- silanol-terminated SiO2(101) in the α-cristobalite structure, αOH = 4.9 OH/nm² (single silanols only), reaction O-Ti(C5Me5)(OMe)2* + O3 → O-Ti(OMe)2(C5Me5O3)* (oxidant's insertion; following O-H* + Ti(C5Me5)(OMe)3 → O-Ti(C5Me5)(OMe)2* + MeOH; the grafted Ti is bonded to one O of the surface), lateral cell area of 1.63 nm²: transition-state theory on rev-vdW-DF2//r2SCAN+rVV10 (remark: not checked against measurements; its electronic state is in doubt; one determinant describes ozone poorly) log10 of the rate constant of crossing the barrier in s⁻¹ (from the adsorbed state, 300 °C) 8.7, log10 of the rate constant of crossing the barrier in s⁻¹ (from the adsorbed state, 400 °C) 9.2